First-principles data

Compound & Symmetry & System & Functional & Density of states within about 0.2 eV of the Fermi energy [states/eV per atom] & E$_{strained}$ − E$_{unstrained}$ [meV atom⁻¹] & Mean in-plane stress (negative in compression) [GPa] \\
\hline
Ge$_{3}$C & P2/m & +2.4% biaxial strain in the (001) plane & r²SCAN & 0.141 & 11.64 & 4.285 \\